Task: estimate the PBEsol on r2SCAN+rVV10 geometries result for (001)-oriented polar orthorhombic Hf₀.₅Zr₀.₅O₂ (space group Pca2_1) between short-circuited (110)-oriented tungsten electrodes (8 cation planes thick, ordered alloy, bcc W strained to fit the film, abrupt single-domain model, polarization counted from cubic fluorite, with La in place of all the outermost cations and 1/2 O removed for each outermost cation at its top interface, at the top electrode) (remark: the same calculation in r2SCAN+rVV10 missed its lab check; includes any change in the interface's bonding).
Answer: electron barrier change ΔΦ_n upon polarization switching (away from the electrode minus toward it) 0.64 eV